First-principles data

With r2SCAN, we obtain for AgVMoTeO8 in P-1 a modulus of rigidity of 13 GPa and a Young modulus of 34 GPa.
With HSE06, we obtain for orthorhombic potassium thiocyanate a theoretical minimum direct band gap of 5.29 eV.